Computed values

Within r²SCAN on HSE06 geometries, the vacancy-calcium pair (Vac<sub>N</sub>–Ca<sub>Al</sub>) in AlN (charge +1, spin 1/2, about Cs symmetry, nucleus: N with 4 Al at 1.85 to 1.93 Å, 1.85 Å from the atom with the most spin, mean of 2 alike) is found to have a C<sub>Q</sub>(¹⁴N) of 0.59 MHz and a spin density integrated over the atom's Voronoi cell of 0.021 electrons.
Within r²SCAN on HSE06 geometries, cadmium on the silicon site (Cd<sub>Si</sub>) in beta-Si<sub>3</sub>N<sub>4</sub> (charge 0, spin 1, about Cs symmetry, nucleus: N with 3 Si at 1.74 to 1.77 Å, 2.86 Å from the atom with the most spin, mean of 2 alike) is found to have a C<sub>Q</sub>(¹⁴N) of -1.61 MHz and a spin density integrated over the atom's Voronoi cell of 0.072 electrons.
Within DD-PBE0 on HSE06 geometries, the beryllium-arsenic pair (Be<sub>Ga</sub>–As<sub>N</sub>) in GaN (charge 0, spin 1/2, about Cs symmetry, nucleus: N with 1 Be at 1.73 Å and 3 Ga at 1.94 to 1.98 Å, 3.02 Å from the atom with the most spin) (remark: the sign means little, as η is near 1) is found to have a C<sub>Q</sub>(¹⁴N) of -0.85 MHz.
Cobalt on the boron site (Co<sub>B</sub>) in c-BN (charge 0, spin 1, about Cs symmetry, nucleus: N with 3 B at 1.51 to 1.55 Å and 1 Co at 1.77 Å, 1.77 Å from the atom with the most spin) was studied in DD-PBE0 on HSE06 geometries (remark: the sign means little, as η is near 1), where its C<sub>Q</sub>(¹⁴N) equals -0.64 MHz.
N on O's site next to Sn on In's site in bixbyite In2O3 (Ia-3) (charge +1, spin 1/2, on the In site with 6 O at a mean 2.18 Å, about C1 symmetry, nucleus: N with 1 Sn at 2.12 Å and 3 In at 2.17 to 2.51 Å, part of the defect and with the most spin) was studied in r²SCAN on HSE06 geometries, where its C<sub>Q</sub>(¹⁴N) equals 4.78 MHz and its spin density integrated over the atom's Voronoi cell equals 0.802 electrons.
Within r²SCAN on HSE06 geometries, the hydrogen-nitrogen pair (H<sub>i</sub>–N<sub>O</sub>) in theta-Al<sub>2</sub>O<sub>3</sub> (charge +1, spin 1/2, on the O site with 3 Al at a mean 1.79 Å, about C1 symmetry, nucleus: N with 3 Al at 1.82 to 1.91 Å, part of the defect and with the most spin) (remark: this charge is never the stable one) is found to have a C<sub>Q</sub>(¹⁴N) of 5.46 MHz and a spin density integrated over the atom's Voronoi cell of 0.838 electrons.
Within r²SCAN on HSE06 geometries, the nitrogen-nitrogen pair (N<sub>O</sub>–N<sub>O</sub>) in ferroelectric orthorhombic HfO<sub>2</sub> (charge -1, spin 1/2, on the O site with 3 Hf at a mean 2.10 Å and the O site with 4 Hf at a mean 2.18 Å, about C1 symmetry, nucleus: N with 4 Hf at 2.08 to 2.17 Å, part of the defect, 2.77 Å from the atom with the most spin) (remark: this charge is never the stable one; the electron may be partly the host's own) is found to have a C<sub>Q</sub>(¹⁴N) of 1.23 MHz and a spin density integrated over the atom's Voronoi cell of 0.071 electrons.